Calculated properties

transition state of the gas-phase addition Mo((CH3)3CN)2Cl2 + BH3 → MoH(BH2NC(CH3)3)((CH3)3CN)Cl2, step 2 of 2 on the singlet surface / ωB97X-D3(BJ) / boron–hydrogen distance for the bond that the reaction cleaves 1.97 Å / B-H Mayer bond order (bond broken by the reaction) 0.18 / distance between the Mo and H atoms that become bonded in the reaction 1.71 Å / Mo-H Mayer bond order (bond formed by the reaction) 0.75 / distance between the B and N atoms that become bonded in the reaction 1.43 Å / B-N Mayer bond order (bond formed by the reaction) 1.09